r²SCAN gives orthorhombic Ta5Ru6Cu (space group Immm, #71) a mean imaginary part of the interband dielectric function from 800 to 2500 nm of 41.
r²SCAN+rVV10 shifted to the HSE06 gap predicts that monoclinic Li3HoEr2Te6 (space group C2/m, #12) has a refractive index at 589 nm normal to the ab plane of 2.94, a refractive index at 589 nm for light polarized along a of 3.20 and a refractive index along the b axis at 589 nm of 3.20.
r²SCAN gives orthorhombic ScRhSi2 (space group Pnma, #62) a K0 of 150 GPa.
r²SCAN+U gives monoclinic PbMnF4 (space group C2/c, #15) a minimum Mn–F interatomic distance of 2.09 Å and a minimum Pb–F interatomic distance of 2.33 Å.